First-principles data

triclinic C5H16N2O10P2 (P-1, triclinic), under 1 GPa pressure by HSE06+D3(BJ) (remark: doubtful) -> hole effective mass (harmonic mean over directions) 5.712 mₑ
CuSc4AlTe8 (P-42m) by GGA-PBEsol -> hole effective mass (harmonic mean over directions) 0.860 mₑ
tetragonal Na2I3BrF2 (I4mm, tetragonal) by r²SCAN -> hole effective mass (harmonic mean over directions) 0.993 mₑ, elastic stiffness constant C11 23.34 GPa, elastic stiffness constant C12 23.49 GPa, elastic stiffness constant C13 6.37 GPa, elastic stiffness constant C33 34.95 GPa
cubic YCoZn4 (F-43m, cubic), under 10 GPa pressure by r²SCAN -> hole effective mass (harmonic mean over directions) 0.224 mₑ
triclinic C12H14Cl2P2O8 (P-1, triclinic) by mBJ (remark: doubtful) -> hole effective mass (harmonic mean over directions) 4.275 mₑ
orthorhombic ordered Mg0.5Hg0.5Te (Pmn21, orthorhombic), uniaxial strain ε = +0.75% along [010] by vdW-DF2 -> hole effective mass (harmonic mean over directions) 0.418 mₑ
tetragonal Al2SnS (I-42d, tetragonal) by LAK -> hole effective mass (harmonic mean over directions) 1.371 mₑ
monoclinic PbZrSi2O7 (C2, monoclinic) by HLE16 (remark: doubtful) -> hole effective mass (harmonic mean over directions) 1.817 mₑ